Calculated properties

compound & space group & theory & formation energy per atom [eV atom⁻¹] \\
\hline
MgTi$_{5}$ & Cm & r2SCAN meta-GGA & 0.10 \\
Ti$_{2}$PdZn & I4/mmm & r2SCAN meta-GGA & -0.38 \\
Sr$_{2}$Si$_{2}$Se$_{5}$ & P2$_{1}$/c & r2SCAN+rVV10 & -1.35 \\
CaLaPdSi$_{2}$ & C2/m & r2SCAN meta-GGA & -0.85 \\
Tl$_{2}$AgNpCl$_{8}$ & P2/m & r2SCAN+U & -1.37 \\
CsRb$_{3}$Os$_{2}$O$_{8}$ & P-3m1 & r2SCAN meta-GGA & -1.47 \\
Rb$_{2}$CaZnAs$_{2}$ & Ibam & r2SCAN+rVV10 & -0.77 \\
La$_{3}$BC$_{2}$Br$_{2}$ & Pnma & r2SCAN meta-GGA & -1.21 \\
V$_{13}$Al$_{3}$ & Amm2 & r2SCAN meta-GGA & -0.12 \\
CaIr$_{3}$P$_{2}$ & C2/m & r2SCAN meta-GGA & -0.81 \\
BaMn$_{8}$O$_{16}$ & P2/c & r2SCAN+U & -2.06 \\
K$_{2}$ThGeTe$_{4}$ & P2/m & r2SCAN+rVV10 & -1.07 \\